First-principles data

L11 CoPt, in the ferromagnetic phase | PBEsol | magnetic moment: 1.06 μB per atom; vs experiment: CoPt (L1_0, P4/mmm): saturation moment per atom 0.95 μB (sample only partially ordered, neutron diffraction)
rhombohedral EuRh₃Ge₇ (R-3c) | PBE+U | magnetic moment: 0.63 μB per atom
CoNi (R-3m) | LDA | magnetic moment: 1.10 μB per atom; vs experiment: Co0.5Ni0.5 (alloy, Fm-3m): saturation moment per atom 1.14 μB
tetragonal SrMn₄O₆ (P-4m2) | PBE+U | magnetic moment: 0.00 μB per atom
tetragonal Ba₂Mn₃As₂O₂ (I4/mmm), in the Ba₂Zn₃As₂O₂ lattice | PBEsol (remark: doubtful) | magnetic moment: 0.83 μB per atom
orthorhombic NbMoO₅ (Amm2), external pressure of 4 GPa | PBE | magnetic moment: 0.09 μB per atom
monoclinic MoMn₃O₈ (P2/m), -2% equibiaxial strain in (001) | PBE | magnetic moment: 0.24 μB per atom
Zr5FeSn3 (P63/mcm) | PBE | magnetic moment: 0.00 μB per atom
CdMnSe2 (Cm), +0.75% uniaxial strain along [001] | PBE0 | magnetic moment: 0.00 μB per atom
tetragonal Fe₆PtNi (P4/mmm) | PBEsol | magnetic moment: 2.12 μB per atom
MnFePtCo (P4mm) | PBE | magnetic moment: 2.17 μB per atom
monoclinic Fe₉CoPt₂ (P2/m) | r²SCAN | magnetic moment: 2.35 μB per atom